Computed values

We ran r²SCAN on BaLuAgS<sub>3</sub> (space group Cmcm, #63) (+0.5% biaxial strain parallel to (001)) and found that its lattice parameter a is 4.100 angstrom, its cell length b is 13.76 angstrom, its lattice parameter c is 10.20 angstrom, its mass per unit volume is 5.965 g cm⁻³, its average nearest-neighbor distance is 2.641 angstrom and its min. Ag–1NN distance is 2.481 angstrom. When CdHgSTe (space group P3m1, #156) is calculated with r²SCAN, the lattice parameter a is 4.404 angstrom, the lattice parameter c is 7.234 angstrom, the mass per unit volume is 6.459 g cm⁻³, the average nearest-neighbor distance is 2.639 angstrom, the min. Hg–1NN distance is 2.571 angstrom and the longest Hg–neighbour distance in the first coordination sphere is 2.788 angstrom.